DFT results

With optB88-vdW, we obtain for ZrBr3 [P63/mcm] (+1.6% biaxial strain in the (11-20) plane) a V/N of 32 Å3/atom.

Calculations on BiSbS2 [P3m1] with PET-OMat-S+D3(BJ) (machine-learned potential) yield a V/N of 26 Å3/atom.